DFT results

Compound & Symmetry & Case & Functional & Electronic density of states near the Fermi level (within about 0.4 eV) [states/eV per atom] \\
\hline
BaPd4Bi2 & P42/mnm & Sb substituting for Bi, 1 in 8 & HSE12s & 0.419 \\